Calculated properties

Formula  System  Theory  Remark  Result
a free-standing (111) film of 4 cation layers cut from polar orthorhombic (Pca21) ZrO2  polar axis c, bare  one-shot HSE06 on r²SCAN+rVV10 orbitals and geometries  this method missed its lab check; the k-mesh can miss a band edge  E_vac − E_VBM(bulk) at the positive polar surface 7.64 eV; ionization energy from the bulk VBM at the negative polar surface 8.71 eV
a free-standing (101) film of 4 cation layers cut from polar orthorhombic (Pca21) Hf0.5Zr0.5O2  polar axis c, Hf and Zr in alternate planes, 1×2 cell, with 1 × (O²⁻ added on the positive face and O²⁻ taken off on the negative face) per 74 Å² cell  HSE06 on r²SCAN+rVV10 geometries  this method missed its lab check; it may have no barrier to the lower form; only metastable; the k-mesh can miss a band edge  E_vac − E_VBM(bulk) at the positive polar surface 7.43 eV; ionization energy from the bulk VBM at the negative polar surface 7.24 eV
a free-standing (111) film of 2 cation layers cut from monoclinic (P21/c) HfO2  with 4 × (O replaced by 2 F) on each face per 49 Å² cell  one-shot HSE06 on r²SCAN+rVV10 orbitals and geometries  not checked against measurements; it may have no barrier to the lower form; only metastable; the k-mesh can miss a band edge  two-surface average ionization energy (IE) 11.17 eV; average electron affinity (EA) of the top and bottom surfaces 4.30 eV; calculated band gap (counting any surface states) 6.86 eV